Relaxed structures from a DFT study of the gas-phase reaction MoH2Cp2 + SiF(OH)(OSiH3)2 → MoH(OSiF(OSiH3)2)Cp2 + H2; second reactant: a molecular model of a silanol beside a fluoride, surface modeled: silica

They can include metastable forms and fragments. Learned potentials proposed many of the starting structures.

The reactants' complex (10 C, 1 F, 19 H, 1 Mo, 3 O and 3 Si atoms, singlet), relaxed in ωB97X-D3(BJ):
37
pbc="F F F"
Mo 0.731 -0.297 1.42
C 1.24 -2.003 0.009
H 1.606 -1.888 -1.01
C -0.121 -2.188 0.392
H -0.976 -2.164 -0.282
C -0.176 -2.391 1.796
H -1.082 -2.557 2.376
C 1.15 -2.332 2.315
H 1.438 -2.489 3.352
C 2.026 -2.099 1.204
H 3.111 -2.044 1.253
C 2.631 0.841 1.66
H 3.607 0.366 1.583
C 1.878 1.012 2.869
H 2.168 0.695 3.869
C 0.7 1.735 2.529
H -0.086 2.033 3.22
C 0.716 1.996 1.133
H -0.054 2.525 0.574
C 1.91 1.445 0.578
H 2.236 1.541 -0.456
H -0.572 0.14 0.474
H -0.6 -0.191 2.418
O 0.142 0.297 -2.077
H 0.412 0.11 -1.154
Si -1.331 0.96 -2.211
F -1.325 2.436 -1.592
O -2.49 0.137 -1.445
Si -3.348 0.172 -0.042
H -3.108 -1.084 0.71
H -2.981 1.346 0.784
H -4.789 0.249 -0.393
O -1.676 1.075 -3.782
Si -0.91 0.729 -5.195
H -0.63 -0.726 -5.286
H 0.364 1.484 -5.293
H -1.812 1.131 -6.301
